Computed values

cyclo[C(CH2CH3)CH2CH2CH2CH2]* → cyclo[C(CH2CH3)CH2CH2CH2CH]* + H* on Co/Si-terminated CoSi2(110)
functional: harmonic transition-state theory on r2SCAN+rVV10//rev-vdW-DF2
remark: the same calculation in rev-vdW-DF2 missed its lab check on barriers
log10 of the rate constant of the forward reaction in s⁻¹ at 200 °C: 8.0
log10 of the rate constant of the forward reaction in s⁻¹ at 300 °C: 8.9
log10 of the rate constant of the forward reaction in s⁻¹ at 400 °C: 9.6
log₁₀(k_−1/s⁻¹), reverse step, per site with θ = 1 for each reacting adsorbate, T = 300 °C: 5.6

bond-breaking step CH3CH(CH3)OH* → CH3C(CH3)OH* + hydrogen adatom on molybdenum (110) with a preadsorbed (CH3)3CN density of 2.9 nm⁻², lateral cell area: 1.75 nm²
functional: harmonic transition-state theory on RPBE//rev-vdW-DF2
remark: may be too fast, as any rise to the separated fragments isn't counted; the reactant is unbound in this method, so this means little
log10 of the rate constant of the forward reaction in s⁻¹ at 200 °C: -5.6
log10 of the rate constant of the forward reaction in s⁻¹ at 300 °C: -2.5
log10 of the rate constant of the forward reaction in s⁻¹ at 400 °C: -0.4

reaction (CH3)2NNH2* → N(CH3)2* + NH2* on Rh(111) precovered with 2.5 Me-amd per nm², 1.57 nm² cell, Me-amd: N,N'-dimethylacetamidinate
functional: harmonic transition-state theory on optB88-vdW//rev-vdW-DF2
remark: the same calculation in rev-vdW-DF2 missed its lab check on clean surfaces' barriers; may be too fast, as any rise to the separated fragments isn't counted
log10 of the rate constant of the forward reaction in s⁻¹ at 200 °C: 10.5
log10 of the rate constant of the forward reaction in s⁻¹ at 300 °C: 11.0
log10 of the rate constant of the forward reaction in s⁻¹ at 400 °C: 11.4

HCOOH* dissociating to COOH* + H* on Ru(0001) at 1.9 chd/nm², 1.59 nm² cell, chd: 1,3-cyclohexadiene
functional: harmonic transition-state theory on optB88-vdW//rev-vdW-DF2
remark: the same calculation in rev-vdW-DF2 missed its lab check on clean surfaces' barriers
log10 of the rate constant of the forward reaction in s⁻¹ at 200 °C: 9.5
log10 of the rate constant of the forward reaction in s⁻¹ at 300 °C: 10.0
log10 of the rate constant of the forward reaction in s⁻¹ at 400 °C: 10.4
log₁₀(k_−1/s⁻¹), reverse step, per site with θ = 1 for each reacting adsorbate, T = 300 °C: 4.8

reaction Hf(N(CH3)2)2(NH2)(Cp)* + H* → Hf(N(CH3)2)(NH2)(Cp)* + HN(CH3)2* on Hf/N-terminated HfN(100)
functional: harmonic transition-state theory on RPBE//rev-vdW-DF2
remark: a much lower path may exist
log10 k_fwd (s⁻¹ per site, unit coverages) at 200 °C: -8.0
log10 k_fwd (s⁻¹ per site, unit coverages) at 300 °C: -4.2
log10 k_fwd (s⁻¹ per site, unit coverages) at 400 °C: -1.5
log₁₀(k_−1/s⁻¹), reverse step, per site with θ = 1 for each reacting adsorbate, T = 300 °C: -5.3

the reaction SiH4* + F* → SiH3* + HF* on Ir(211) precovered with 12.8 F per nm², 1.09 nm² cell
functional: harmonic transition-state theory on rev-vdW-DF2
remark: this method missed its lab check on clean surfaces' barriers; the layer rearranges into a higher form than its reference, and a lower one may exist; a pose with a barely broken bond is lower; an adsorbed state may be short-lived; it may split as it lands
log10 k_fwd (s⁻¹ per site, unit coverages) at 200 °C: 7.7
log10 k_fwd (s⁻¹ per site, unit coverages) at 300 °C: 8.6
log10 k_fwd (s⁻¹ per site, unit coverages) at 400 °C: 9.3

CH3CH2CH3* → CH3CHCH3* + H* step on a θ-CuAl2(101) slab with mixed Al/Cu termination
functional: harmonic transition-state theory on optB88-vdW//rev-vdW-DF2
remark: the same calculation in rev-vdW-DF2 missed its lab check on barriers
log10 of the rate constant of the forward reaction in s⁻¹ at 200 °C: -2.8
log10 of the rate constant of the forward reaction in s⁻¹ at 300 °C: -0.3
log10 of the rate constant of the forward reaction in s⁻¹ at 400 °C: 1.6
log₁₀(k_−1/s⁻¹), reverse step, per site with θ = 1 for each reacting adsorbate, T = 300 °C: 1.7
log10 of the reactive sticking coefficient at 300 °C: -12.4

the reaction Ni(Me-amd)* → Ni* + Me-amd* on Ni/Si-terminated NiSi(010) (axes b < a < c), Me-amd: N,N'-dimethylacetamidinate
functional: harmonic transition-state theory on optB88-vdW//rev-vdW-DF2
remark: the same calculation in rev-vdW-DF2 missed its lab check on barriers; the barrier may be too low, as DFT didn't follow the whole path
log10 of the rate constant of the forward reaction in s⁻¹ at 200 °C: 8.3
log10 of the rate constant of the forward reaction in s⁻¹ at 300 °C: 9.2
log10 of the rate constant of the forward reaction in s⁻¹ at 400 °C: 9.8
log₁₀(k_−1/s⁻¹), reverse step, per site with θ = 1 for each reacting adsorbate, T = 300 °C: 6.8